Simulation summary

[DFT-r2SCAN] ZnInGaO4 [R3m, no. 160], substitutional vanadium impurity at the In site, ordered structure, charge state +1, 1 unpaired electron: displacement of V from the lattice site = 0.06 Å